First-principles data

[PBE0-D3(BJ)] gaseous LaCl3(NH3): La-Cl internuclear separation (center-ligand) = 2.606 Å, La-N internuclear separation (center-ligand) = 2.603 Å, IAO charge on the central La = 1.14 e, central-atom La charge from Bader charge analysis = 2.10 e
[PBE0-D3(BJ)] gaseous LaCl2(NiPr2): La-Cl internuclear separation (center-ligand) = 2.633 Å, La-N internuclear separation (center-ligand) = 2.221 Å, IAO charge on the central La = 1.15 e, central-atom La charge from Bader charge analysis = 2.07 e
[PBE0-D3(BJ)] gaseous LaCl3(PMe3): La-Cl internuclear separation (center-ligand) = 2.609 Å, La-P internuclear separation (center-ligand) = 2.980 Å, IAO charge on the central La = 1.00 e, central-atom La charge from Bader charge analysis = 2.03 e
[PBE0-D3(BJ)] gaseous LaCl2(OH): La-Cl internuclear separation (center-ligand) = 2.609 Å, La-O internuclear separation (center-ligand) = 2.085 Å, IAO charge on the central La = 1.26 e, central-atom La charge from Bader charge analysis = 2.15 e